First-principles data

Pa$_7$Te [#225] was studied in r²SCAN, where its imaginary part of the dielectric constant due to interband transitions at 0.5 eV equals 186, its imaginary part of the dielectric constant due to interband transitions at 0.75 eV equals 73, its imaginary part of the dielectric constant due to interband transitions at 1 eV equals 54, its imaginary part of the dielectric constant due to interband transitions at 1.25 eV equals 48, its imaginary part of the dielectric constant due to interband transitions at 1.5 eV equals 40 and its imaginary part of the dielectric constant due to interband transitions at 2 eV equals 36. NbRh$_5$ [#65] was studied in r²SCAN, where its imaginary part of the dielectric constant due to interband transitions at 3 eV equals 27 and its imaginary part of the dielectric constant due to interband transitions at 5 eV equals 6.7.